Computed values

## Y-Nb co-doped m-Hf0.5Zr0.5O2 (P21/c), 12.5 cat% Y and 12.5 cat% Nb, fully relaxed, single Hf12Zr12Y4Nb4O64 SQS
r²SCAN+rVV10 results
average Bader charge per Y atom: 2.23 e
average Bader charge per Hf atom: 2.72 e
average Bader charge per Zr atom: 2.68 e
average Bader charge per Nb atom: 2.88 e
average Bader charge per O atom: -1.33 e

## Y/Ta co-doped tetragonal Hf0.5Zr0.5O2 (P42/nmc) with 6.25% Y and 6.25% Ta on the cation sites, 0% biaxial strain relative to the polar phase's (001) plane, lowest-energy orientation for this phase, one Hf14Zr14Y2Ta2O64 SQS cell
r²SCAN+rVV10 results
average Bader charge per Y atom: 2.26 e
average Bader charge per Hf atom: 2.73 e
average Bader charge per Zr atom: 2.70 e
average Bader charge per Ta atom: 3.01 e
average Bader charge per O atom: -1.35 e

## Y-doped, O-deficient tetragonal ZrO2 (P42/nmc) with Y on 6.25% of cation sites and compensating vacancies on 1.56% of O sites, +3% biaxial strain relative to the polar phase's (111) plane, lowest-energy orientation for this phase, one Zr30Y2O63 SQS cell
r²SCAN+rVV10 results
remark: the tetragonal cell is distorted, and is tetragonal only on average
average Bader charge per Y atom: 2.27 e
average Bader charge per Zr atom: 2.69 e
average Bader charge per O atom: -1.35 e

## tetragonal Hf0.5Zr0.5O2 in P42/nmc with Y at 12.5% and Ge at 6.25% of the cation sites and O vacancies at 3.12% of the O sites for charge neutrality, fully relaxed, single Hf13Zr13Y4Ge2O62 SQS
r²SCAN+rVV10 results
average Bader charge per Y atom: 2.26 e
average Bader charge per Hf atom: 2.73 e
average Bader charge per Zr atom: 2.69 e
average Bader charge per Ge atom: 2.49 e
average Bader charge per O atom: -1.36 e

## Y-doped, O-deficient tetragonal Hf0.5Zr0.5O2 (P42/nmc) with Y on 6.25% of cation sites and compensating vacancies on 1.56% of O sites, -1% biaxial strain relative to the polar phase's (111) plane, lowest-energy orientation for this phase, one Hf15Zr15Y2O63 SQS cell
r²SCAN+rVV10 results
average Bader charge per Y atom: 2.26 e
average Bader charge per Hf atom: 2.73 e
average Bader charge per Zr atom: 2.69 e
average Bader charge per O atom: -1.36 e

## yttrium and niobium co-doped ZrO2, antipolar orthorhombic phase (Pbca), at 6.25% and 6.25% of cation sites, respectively, fully relaxed, single Zr28Y2Nb2O64 SQS
r²SCAN+rVV10 results
average Bader charge per Y atom: 2.25 e
average Bader charge per Zr atom: 2.69 e
average Bader charge per Nb atom: 2.88 e
average Bader charge per O atom: -1.34 e

## monoclinic (P21/c) HfO2 with Y on 6.25% of the cation sites and compensating vacancies on 1.56% of the O sites, clamped to the polar phase's (111) plane at +3% biaxial strain, in its own lowest orientation, one quasi-random Hf30Y2O63 cell
r²SCAN+rVV10 results
average Bader charge per Y atom: 2.23 e
average Bader charge per Hf atom: 2.72 e
average Bader charge per O atom: -1.36 e

## antipolar orthorhombic (Pbca) ZrO2 with Y on 6.25% of the cation sites and Nb on 6.25% of the cation sites, clamped to the polar phase's (001) plane at -2% biaxial strain, in its own lowest orientation, one quasi-random Zr28Y2Nb2O64 cell
r²SCAN+rVV10 results
average Bader charge per Y atom: 2.25 e
average Bader charge per Zr atom: 2.69 e
average Bader charge per Nb atom: 2.88 e
average Bader charge per O atom: -1.34 e

## antipolar orthorhombic (Pbca) ZrO2 with Y on 3.12% of the cation sites, Ga on 3.12% of the cation sites and compensating vacancies on 1.56% of the O sites, stress-free, one quasi-random Zr30YGaO63 cell
r²SCAN+rVV10 results
average Bader charge per Y atom: 2.25 e
average Bader charge per Zr atom: 2.69 e
average Bader charge per Ga atom: 2.00 e
average Bader charge per O atom: -1.35 e

## tetragonal (P42/nmc) ZrO2 with Y on 3.12% of the cation sites and V on 3.12% of the cation sites, stress-free, one quasi-random Zr30YVO64 cell
r²SCAN+rVV10 results
average Bader charge per Y atom: 2.26 e
average Bader charge per Zr atom: 2.70 e
average Bader charge per V atom: 2.32 e
average Bader charge per O atom: -1.34 e

## Pca2₁ Hf0.5Zr0.5O2 with 12.5% Y on cation sites, compensated by vacancies on 3.12% of O sites, fully relaxed, single Hf14Zr14Y4O62 SQS
r²SCAN+rVV10 results
average Bader charge per Y atom: 2.25 e
average Bader charge per Hf atom: 2.72 e
average Bader charge per Zr atom: 2.68 e
average Bader charge per O atom: -1.37 e

## Pca2₁ Hf0.5Zr0.5O2 with 12.5% Y on cation sites, compensated by vacancies on 3.12% of O sites, (111) film, +2% biaxial strain, one Hf14Zr14Y4O62 SQS
r²SCAN+rVV10 results
remark: the polar phase is strongly distorted
average Bader charge per Y atom: 2.25 e
average Bader charge per Hf atom: 2.72 e
average Bader charge per Zr atom: 2.68 e
average Bader charge per O atom: -1.37 e

## monoclinic (P21/c) ZrO2 with Y on 6.25% of the cation sites and Ta on 6.25% of the cation sites, stress-free, one quasi-random Zr28Y2Ta2O64 cell
r²SCAN+rVV10 results
average Bader charge per Y atom: 2.24 e
average Bader charge per Zr atom: 2.68 e
average Bader charge per Ta atom: 3.04 e
average Bader charge per O atom: -1.34 e

## monoclinic HfO2 of space group P21/c doped with Y (6.25% of cation sites) and Ce (3.12% of cation sites), compensated by vacancies on 1.56% of O sites, fully relaxed, single Hf29Y2CeO63 SQS
r²SCAN+rVV10 results
average Bader charge per Y atom: 2.24 e
average Bader charge per Hf atom: 2.72 e
average Bader charge per Ce atom: 2.38 e
average Bader charge per O atom: -1.36 e

## ZrO2 (polar orthorhombic, Pca2_1) co-doped with Y on 6.25% and Ge on 3.12% of cation sites, with charge-compensating vacancies on 1.56% of the O sublattice, fully relaxed, single Zr29Y2GeO63 SQS
r²SCAN+rVV10 results
average Bader charge per Y atom: 2.25 e
average Bader charge per Zr atom: 2.69 e
average Bader charge per Ge atom: 2.48 e
average Bader charge per O atom: -1.35 e

## monoclinic (P21/c) Hf0.5Zr0.5O2 with Y on 6.25% of the cation sites, compensating vacancies on 1.56% of the O sites and uncompensated vacancies on 1.56% of the O sites, stress-free, one quasi-random Hf15Zr15Y2O62 cell
r²SCAN+rVV10 results
average Bader charge per Y atom: 2.24 e
average Bader charge per Hf atom: 2.67 e
average Bader charge per Zr atom: 2.65 e
average Bader charge per O atom: -1.36 e

## tetragonal (P42/nmc) Hf0.5Zr0.5O2 with Y on 12.5% of the cation sites, Ti on 6.25% of the cation sites and compensating vacancies on 3.12% of the O sites, stress-free, one quasi-random Hf13Zr13Y4Ti2O62 cell
r²SCAN+rVV10 results
remark: the tetragonal cell is distorted, and is tetragonal only on average
average Bader charge per Y atom: 2.25 e
average Bader charge per Hf atom: 2.73 e
average Bader charge per Zr atom: 2.69 e
average Bader charge per Ti atom: 2.30 e
average Bader charge per O atom: -1.36 e

## tetragonal (P42/nmc) ZrO2 with Y on 12.5% of the cation sites and compensating vacancies on 3.12% of the O sites, with the dopants clustered on neighbouring sites, fully relaxed Zr28Y4O62 supercell
r²SCAN+rVV10 results
average Bader charge per Y atom: 2.26 e
average Bader charge per Zr atom: 2.69 e
average Bader charge per O atom: -1.36 e